Simulation summary

CuRu2Ta (I-4m2) (in the TaRu2Pt lattice) was studied in rev-vdW-DF2, where its N(E) within ~0.2 eV of E_F equals 1.476 states/eV per atom, its mean Fermi speed equals 1.956 10⁵ m/s and its maximum local spin moment equals 0.027 Bohr magnetons.
HfSc2Zn (P4/mmm) (in the MgSc2Hf lattice) was studied in r²SCAN+SOC, where its N(E) within ~0.2 eV of E_F equals 1.012 states/eV per atom and its mean Fermi speed equals 2.468 10⁵ m/s.
Nb3Ta2C2N3 (P-6m2) was studied in r²SCAN, where its N(E) within ~0.2 eV of E_F equals 0.410 states/eV per atom.
Within GGA-PBEsol, Ru5Cu3 (Amm2) is found to have a N(E) within ~0.2 eV of E_F of 1.117 states/eV per atom, a polycrystalline shear modulus in the Voigt-Reuss-Hill approximation of 86.51 GPa, a Young's modulus E in the Hill approximation of 233.7 GPa, a ν (Hill average) of 0.351, a longitudinal sound velocity v_l (polycrystalline) of 5.763 km/s and a shear sound speed (polycrystalline) of 2.764 km/s.
Within WC, Ta3As (Pm-3n) is found to have a N(E) within ~0.2 eV of E_F of 0.447 states/eV per atom.
Within HSE, PdFe2 (Cmmm) is found to have a N(E) within ~0.2 eV of E_F of 0.434 states/eV per atom, a spin polarization around the Fermi energy of -57.57 % and a maximum local spin moment of 3.410 Bohr magnetons.
Within optB86b-vdW, AgCo2Ru (P3m1) is found to have a N(E) within ~0.2 eV of E_F of 0.953 states/eV per atom, a mean Fermi speed of 3.147 10⁵ m/s, a spin polarization around the Fermi energy of -5.01 % and a maximum local spin moment of 1.677 Bohr magnetons.
Within MS2, rock-salt HfN (Fm-3m) is found to have a N(E) within ~0.2 eV of E_F of 0.295 states/eV per atom and a mean Fermi speed of 11.17 10⁵ m/s.
InPd3Mg2 (R-3m) was studied in r²SCAN+D3(BJ)-ATM, where its N(E) within ~0.2 eV of E_F equals 0.331 states/eV per atom.
Within BEEF-vdW, Ga4InAsSb4 (R3m) is found to have a N(E) within ~0.2 eV of E_F of 0.056 states/eV per atom.
Within GGA-PBEsol, SnGe2Pb2 (Cm) is found to have a N(E) within ~0.2 eV of E_F of 0.175 states/eV per atom.
SnInZnBa (R3m) was studied in HSE, where its N(E) within ~0.2 eV of E_F equals 0.395 states/eV per atom and its mean Fermi speed equals 5.924 10⁵ m/s.
Within optPBE-vdW, Nb5Pd (Cmmm) (+1% biaxial strain in the (010) plane) is found to have a N(E) within ~0.2 eV of E_F of 0.906 states/eV per atom, a strain energy of 2.236 meV per atom and an average of the two in-plane principal stresses (tension taken as positive) of 2.414 GPa.
GaCu2TiLa (I-4m2) was studied in HSE, where its N(E) within ~0.2 eV of E_F equals 0.537 states/eV per atom, its polycrystalline shear modulus in the Voigt-Reuss-Hill approximation equals 33.77 GPa, its Young's modulus E in the Hill approximation equals 89.56 GPa, its C11 equals 121.0 GPa, its C12 equals 75.61 GPa and its C13 equals 66.60 GPa.
Zr2HfSe3Te3 (P3m1) was studied in DFT-LDA, where its N(E) within ~0.2 eV of E_F equals 0.236 states/eV per atom.
Within TM, CaCrMnP2 (I-4m2) is found to have a N(E) within ~0.2 eV of E_F of 0.428 states/eV per atom, a spin polarization around the Fermi energy of 13.70 % and a maximum local spin moment of 1.928 Bohr magnetons.
Within OFR2, ZnBa2 (I4/mcm) is found to have a N(E) within ~0.2 eV of E_F of 1.065 states/eV per atom.
Within HSE, Al3Cu2 (P-3m1) is found to have a N(E) within ~0.2 eV of E_F of 0.195 states/eV per atom.
2H-TaS2 (P63/mmc) (+1.5% uniaxial strain along [11-20]) was studied in DFT-LDA, where its N(E) within ~0.2 eV of E_F equals 0.782 states/eV per atom, its strain energy equals 2.255 meV per atom and its uniaxial tensile stress (negative in compression) equals 2.698 GPa.
Within HSE12s, BaZnIn2Ge (Imm2) is found to have a N(E) within ~0.2 eV of E_F of 0.212 states/eV per atom.
BaPdGe3 (I4mm) was studied in HISS, where its N(E) within ~0.2 eV of E_F equals 0.310 states/eV per atom.
Within HSE, Al4CuPtY2 (Amm2) (in the Sc2PtCuAl4 lattice) is found to have a N(E) within ~0.2 eV of E_F of 0.201 states/eV per atom.
WP2 (tungsten diphosphide) (C2/m) (ε_biax = -1.5% in the (100) plane) was studied in rMS-RPBEl, where its N(E) within ~0.2 eV of E_F equals 0.271 states/eV per atom, its strain energy equals 8.777 meV per atom and its average of the two in-plane principal stresses (tension taken as positive) equals -6.403 GPa.
TiWCu (P4/nmm) was studied in GGA-PBEsol, where its N(E) within ~0.2 eV of E_F equals 0.510 states/eV per atom, its polycrystalline shear modulus in the Voigt-Reuss-Hill approximation equals 92.12 GPa, its Young's modulus E in the Hill approximation equals 239.2 GPa, its C11 equals 320.1 GPa, its C12 equals 151.1 GPa and its C13 equals 130.1 GPa.
Within AM05, Co2NbMg (P4/mmm) (in the MgNbPt2 lattice) is found to have a N(E) within ~0.2 eV of E_F of 1.051 states/eV per atom.
Within r²SCAN, NiCuTe (F-43m) (at 20 GPa) is found to have a N(E) within ~0.2 eV of E_F of 0.408 states/eV per atom and a mean Fermi speed of 7.393 10⁵ m/s.
Al4NPSb2 (Pm) was studied in rSCAN, where its N(E) within ~0.2 eV of E_F equals 0.103 states/eV per atom.
HgNa3F6 (R3) (external pressure of 16 GPa) was studied in optPBE-vdW (remark: doubtful: the average over energy may be far from the value at the Fermi level itself, and can even change the other way), where its N(E) within ~0.2 eV of E_F equals 0.921 states/eV per atom.
Within GGA-PBEsol, HfZr3C2N2 (Cmmm) is found to have a N(E) within ~0.2 eV of E_F of 0.255 states/eV per atom, a polycrystalline shear modulus in the Voigt-Reuss-Hill approximation of 186.4 GPa, a Young's modulus E in the Hill approximation of 450.6 GPa, a ν (Hill average) of 0.209, a longitudinal sound velocity v_l (polycrystalline) of 7.663 km/s and a shear sound speed (polycrystalline) of 4.650 km/s.
Within r²SCAN, CdZnSn2Bi4 (I-4) (at 4.5 GPa) is found to have a N(E) within ~0.2 eV of E_F of 0.044 states/eV per atom.
Within GGA-PBEsol, Lu3C (Immm) is found to have a N(E) within ~0.2 eV of E_F of 1.093 states/eV per atom, a mean Fermi speed of 2.310 10⁵ m/s, a polycrystalline shear modulus in the Voigt-Reuss-Hill approximation of 46.46 GPa, a Young's modulus E in the Hill approximation of 113.5 GPa, a ν (Hill average) of 0.222 and a longitudinal sound velocity v_l (polycrystalline) of 3.573 km/s.
Within r²SCAN, RhAg3 (P63/mmc) (remark: doubtful: the average over energy may be far from the value at the Fermi level itself, and can even change the other way) is found to have a N(E) within ~0.2 eV of E_F of 0.770 states/eV per atom.